optB88-vdW//r2SCAN+rVV10 gives bis(ethylcyclopentadienyl)ruthenium adsorbed on a full inhibitor layer of HCOOH (bound by HCOOH → CHO2* + ½ H2; 5.6 per nm²), less one molecule per cell, on bare TiN(100) surface (1.78 nm² cell) (remark: not checked against measurements) a molecular adsorption energy (negative if bound) of -1.09 eV. ωB97M-V/SMD//B3LYP-D4 predicts that the aqueous cleavage of the Si-N bond of Si(NH2)3-NHSiH3 (a cluster model of silicon nitride) by acid hydrolysis with H3O⁺ (3 further explicit waters, etchant at 1 mol/L, associative path) (remark: this method missed its lab check; probably overstates the barrier, as another protonated group would leave first; another path, with a much lower barrier, may be taken instead; ωB97M-V's Si-N barriers are far below those from measured etch rates) has a gas-phase electronic part of the Gibbs energy barrier at 25 °C of 77.8 kJ/mol, a continuum solvation part of the Gibbs energy barrier at 25 °C of -12.8 kJ/mol, a zero-point part of the Gibbs energy barrier at 25 °C of -8.6 kJ/mol, a thermal enthalpy part of the Gibbs energy barrier at 25 °C of -4.8 kJ/mol and an entropic (-TΔS) part of the Gibbs energy barrier at 25 °C of 11.1 kJ/mol. transition-state theory on HSE06-D3(BJ)//r2SCAN+rVV10 with a CCSD(T) cluster correction predicts that the etch step (*O)3Si(CH3) + HCl(g) → (*O)3SiCl + CH4(g) (HCl replacing CH3) on α-cristobalite SiO2(101) with 4.9 Si-CH3 per nm² (1.63 nm² cell) (remark: r2SCAN+rVV10 missed its lab check on barriers) has a log10 of the rate of crossing the barrier in s⁻¹ (from the gas at 1 Torr, per free site, 25 °C) of -31.0, a log10 of the rate of crossing the barrier in s⁻¹ (from the gas at 1 Torr, per free site, 250 °C) of -16.5, a log10 of the rate of crossing the barrier in s⁻¹ (from the gas at 1 Torr, per free site, 600 °C) of -8.8, a log10 of the rate constant of crossing the barrier in s⁻¹ (from the adsorbed state, 25 °C) of -25.7, a log10 of the rate constant of crossing the barrier in s⁻¹ (from the adsorbed state, 250 °C) of -9.5 and a log10 of the rate constant of crossing the barrier in s⁻¹ (from the adsorbed state, 600 °C) of -0.9. r2SCAN + dilute-defect thermodynamics predicts that Si_i in TaSi2 (P6_222, No. 180) (in an open site, not as a dumbbell, lowest such form found) (remark: not checked against measurements) has an effective (Arrhenius) formation energy at 300 °C (stoichiometric crystal) of 4.09 eV, an effective (Arrhenius) formation energy at 300 °C (0.2 at.% excess Si) of 3.09 eV and an effective (Arrhenius) formation energy at 300 °C (0.2 at.% excess Ta) of 5.22 eV. r2SCAN+rVV10 predicts that Cr/1H-WSe2 monolayer with one upper-face Se monovacancy (one Cr atom, no substrate) (at the transition state for passing through) has a height above the sheet's mid-plane of -0.93 Å, a Bader charge of Cr of 0.84 e, a Hirshfeld moment of Cr of 2.02 μB, a net spin moment of 2 μB, a shortest Cr-Se distance of 2.31 Å and a shortest Cr-W distance of 2.36 Å. rev-vdW-DF2//r2SCAN+rVV10 predicts that tetrakis(dimethylamido)hafnium adsorbed on a full inhibitor layer of ethanol (bound by EtOH → C2H5O* + ½ H2; 5.9 per nm²) on bare Mo(110) slab (1.54 nm² cell) (remark: not checked against measurements) has a molecular adsorption energy (negative if bound) of -0.56 eV. RPBE predicts that cluster of 6 Pd atoms on W(110) (unreacted with the surface) (remark: the same calculation in r2SCAN+rVV10 missed its lab check) has an energy of the heaped or upright form less the flat-lying form of 1.84 eV. LAK on r2SCAN geometries predicts that an In atom (neighbours O at 2.15, 2.25, 2.26, 2.39 and 2.45 Å; nearest metal Ga at 3.10 Å; 1.84 Å from the defect) with the most spin in its sphere at an O vacancy (charge +1; the missing O was bonded to 3 In; nearest metals In at 1.8 Å, In at 2.3 Å, In at 2.4 Å, Ga at 2.9 Å and Ga at 3.5 Å) in amorphous InGaZnO4 (cooled at 3 K/ps) (remark: a learned potential made the glass; it may ionize in a larger cell; this form is never the stable one in HSE06) has a net s spin on the atom (in its PAW sphere) of 0.149 electrons, a net p spin on the atom (in its PAW sphere) of 0.058 electrons and a net d spin on the atom (in its PAW sphere) of 0.000 electrons. r2SCAN+rVV10 gives an S atom (bonded to H and C, and to 2 Co of the surface) of intact adsorbed EtSH on Co(0001) (clean surface) (coverage 1.19 per nm²) (remark: at best metastable, as a reacted form is lower) a bond length S-H of 1.36 Å, a bond length S-C of 1.84 Å, a shortest bond length S-Co (to the surface) of 2.19 Å, a longest bond length S-Co (to the surface) of 2.20 Å and a height above the adsorbate-free surface's top heavy atom of 1.9 Å. PBE0-D3(BJ)//ωB97X-D3(BJ) predicts that the electron-induced heterolytic cleavage FeOBr2 → FeBr2⁺ + O⁻ in the gas phase (remark: not checked against measurements) has a thermochemical threshold energy at 0 K of 10.50 eV. r2SCAN-D4//ωB97X-D3(BJ) predicts that the gas-phase EI fragmentation pathway Mo(C2H4)(CO)2 + e⁻ → [Mo(CO)2]⁺ + C2H4 + 2e⁻ (remark: not checked against measurements) has a thermochemical threshold energy at 0 K of 9.31 eV. r2SCAN+rVV10 gives dicobalt hexacarbonyl tert-butylacetylene adsorbed on Ru(0001), with a quarter layer of O in hcp hollows (2×2) (coverage 0.57 per nm², intact) (remark: not checked against measurements; partly dissociated, with a bond stretched by over 18%; at best metastable, as a reacted form is lower in r2SCAN+rVV10; a bond of the surface opens) an adsorption energy (negative if bound) of -3.83 eV.